Calculated properties

| formula | symmetry | case | theory | remark | result |
|---|---|---|---|---|---|
| Pd3Bi | Pmma | r2SCAN structure, axes c < b < a | PBEsol + Boltzmann transport with a constant mean free path | the same calculation in r2SCAN missed its lab check; a component's sign depends on the scattering that is assumed | normal Hall coefficient at 295 K (low field along a, negative for n-type conduction) -0.004 ×10⁻¹⁰ m³/C; ordinary R_H (B ∥ b, B → 0, 295 K) -4.14 ×10⁻¹⁰ m³/C; low-field ordinary Hall coeff. (295 K, B ∥ c, n-type negative) -1.35 ×10⁻¹⁰ m³/C; direction-averaged initial slope dρ_H/dB of the ordinary Hall resistivity at 295 K (negative if electron-like) -1.83 ×10⁻¹⁰ m³/C |
| Sc₅Pd₄Si₆ | Immm | r2SCAN-relaxed structure, a < b < c | HSE06 + Boltzmann transport with a constant mean free path | the same calculation in r2SCAN missed its lab check; so anisotropic that a polycrystal's value can lie far from the mean | normal Hall coefficient at 295 K (low field along a, negative for n-type conduction) -4.36 ×10⁻¹⁰ m³/C; ordinary R_H (B ∥ b, B → 0, 295 K) 9.03 ×10⁻¹⁰ m³/C; low-field ordinary Hall coeff. (295 K, B ∥ c, n-type negative) 10.3 ×10⁻¹⁰ m³/C; direction-averaged initial slope dρ_H/dB of the ordinary Hall resistivity at 295 K (negative if electron-like) 5.01 ×10⁻¹⁰ m³/C |
| L12 Pt3Ag | Pm-3m | - | PBEsol + Boltzmann transport with electron-phonon scattering | the same calculation in r2SCAN missed its lab check on Hall coefficients for a constant mean free path | ordinary Hall coefficient R_0 in the weak-field limit at 295 K (negative for electron-like carriers) -1.34 ×10⁻¹⁰ m³/C; lattice-scattering-limited Hall mobility at 295 K 18 cm²/Vs |
| B2 rhodium aluminide | - | r2SCAN-relaxed structure | LAK + Boltzmann transport with a constant relaxation time | the same calculation in r2SCAN missed its lab check on Hall coefficients for a constant mean free path; the mean Hall coefficient's sign depends on the scattering that is assumed | ordinary Hall coefficient R_0 in the weak-field limit at 295 K (negative for electron-like carriers) 1.23 ×10⁻¹⁰ m³/C |
| CaNiGa2 | Cmcm | r2SCAN structure, axes a < c < b | PBEsol + Boltzmann transport with a constant relaxation time | the same calculation in r2SCAN missed its lab check on Hall coefficients for a constant mean free path | normal Hall coefficient at 295 K (low field along a, negative for n-type conduction) -0.119 ×10⁻¹⁰ m³/C; ordinary R_H (B ∥ b, B → 0, 295 K) 2.86 ×10⁻¹⁰ m³/C; low-field ordinary Hall coeff. (295 K, B ∥ c, n-type negative) -0.245 ×10⁻¹⁰ m³/C; direction-averaged initial slope dρ_H/dB of the ordinary Hall resistivity at 295 K (negative if electron-like) 0.832 ×10⁻¹⁰ m³/C |
| niobium monoxide | Pm3̄m | - | r2SCAN + Boltzmann transport with electron-phonon scattering | this method missed its lab check on Hall coefficients for a constant mean free path | ordinary Hall coefficient R_0 in the weak-field limit at 295 K (negative for electron-like carriers) 3.67 ×10⁻¹⁰ m³/C; lattice-scattering-limited Hall mobility at 295 K 20 cm²/Vs |
| AuCu3-type YIn3 | Pm-3m | r2SCAN structure | LAK + Boltzmann transport with a constant mean free path | the same calculation in r2SCAN missed its lab check | ordinary Hall coefficient R_0 in the weak-field limit at 295 K (negative for electron-like carriers) -1.59 ×10⁻¹⁰ m³/C |
| Os₂Al₃ | I4/mmm | r2SCAN-relaxed structure | LAK + Boltzmann transport with a constant relaxation time | the same calculation in r2SCAN missed its lab check on Hall coefficients for a constant mean free path; so anisotropic that a polycrystal's value can lie far from the mean | normal Hall coefficient at 295 K (low field along a, negative for n-type conduction) 2.39 ×10⁻¹⁰ m³/C; low-field ordinary Hall coeff. (295 K, B ∥ c, n-type negative) 5.05 ×10⁻¹⁰ m³/C; direction-averaged initial slope dρ_H/dB of the ordinary Hall resistivity at 295 K (negative if electron-like) 3.28 ×10⁻¹⁰ m³/C |